First-principles data

crystal, space group, case, functional, result
rock-salt YbS, Fm-3m, "(001) surface, 8.5 Å film", r2SCAN, z_max − z_min of the slab's atomic positions 5.665 Å
laurionite-type HPbOBr (1 0 0), -, 10.9 Å film, r2SCAN, z_max − z_min of the slab's atomic positions 9.954 Å; shortest interatomic distance 0.968 Å